Calculated properties

Formula; Space group; System; Method; Remark; Result
B3 AlP; -; (110) face, thickness t = 11.6 Å; r2SCAN+D3(BJ); -; ionization energy 6.02 eV
AlB3N4; P-43m; -; PBEsol+D3(BJ); -; average high-frequency dielectric constant 4.740
cubic CsPbBr3; Pm-3m; -; PBEsol0; -; theoretical VBM–CBM gap 2.60 eV
alpha-NaHg; -; (001) face, thickness t = 8.0 Å; PBE; -; "mean NN distance 3.142 Å; film thickness measured between the outermost atomic centers 5.610 Å; separation of the closest pair of atoms 3.037 Å"
Hf2 S1 Se2 Te1; Pm; sheet, 1 ML; PBE+D3(BJ); -; ΔHf -1.18 eV/atom
pyrite-type OsSe2; -; Br atom occupying a Se lattice site, 1 out of 16; PBEsol; -; "a-axis length 5.955 Å; average distance from the dopant site to its 4 nearest neighbors 2.572 Å; volume change per atom 0.579 %"
C1 Ge2 Si3; Cm; neutral C on the Ge site, supercell size: 30 atoms, reference: pure elements; LDA; doubtful: it includes the strain energy of another functional's geometry; defect formation enthalpy ΔHf 1.89 eV
Ge2 Mo1 Si2 W1; -; (100) film, thickness: approx. 8 Å, indexing: ordered cell; LDA; -; electron work function 4.57 eV
Ti2Al2CN; Imm2; (010) surface, 8.3 Å film; PBE; -; electron work function 3.81 eV
Ge3Si3N8; R3; -; PBE; -; "theoretical largest energy gap near the Fermi level 3.107 eV; theoretical energy gap between occupied and unoccupied states 3.107 eV"
LaNiPt4; Cmmm; -; SevenNet-l3i5 (machine-learned potential); -; "polycrystalline transverse sound velocity 1.925 km s⁻¹; elastic Debye temperature θD 245.0 K"
Be2YNbSi2; P-3m1; -; PET-OMat-S (machine-learned potential); -; "Hill-averaged shear modulus GH 109.2 GPa; Young's modulus (Voigt–Reuss–Hill average) 255.1 GPa; elastic stiffness constant C11 290.8 GPa; elastic stiffness constant C12 63.59 GPa; elastic stiffness constant C13 60.43 GPa; elastic stiffness constant C33 213.7 GPa"
Hf1 N4 Nb3; P-6m2; neutral O interstitial, 32 atoms/cell; PBEsol; -; greatest distance moved by any host atom 0.107 Å
N2 Na1 Y1 Zn1; I4mm; -; PET-OMAD-S (machine-learned potential); -; mean atomic volume 14.9 Å3/atom
Al2 Sc1 V1; Pmmm; (110) face, thickness t = 4.6 Å; PBE; -; density of states N(E) averaged over approximately EF ± 0.2 eV 0.893 states/eV per atom
CuPt-ordered GaAlAs2; R3m; neutral As vacancy (next to 3 Al and 1 Ga), 64-atom cell; PBE+D4; doubtful; "total magnetization of the cell 0.500 μ_B; highest spin magnetic moment among all atomic sites 0.113 μ_B"